compound; symmetry; system; functional; remark; equilibrium log₁₀[c_pair/(c1 c2)] in dilute solution at 100 °C (c1 and c2 for unpaired atoms, all concentrations per host atom); equilibrium log₁₀[c_pair/(c1 c2)] in dilute solution at 400 °C (c1 and c2 for unpaired atoms, all concentrations per host atom)
Mo; Im-3m; interstitial-interstitial H–O complex, 108 atoms in the defect-free supercell; PBEsol on rescaled r2SCAN geometries; "not checked against measurements; only an order of magnitude, with no vibrational entropy"; 3.1; 2.0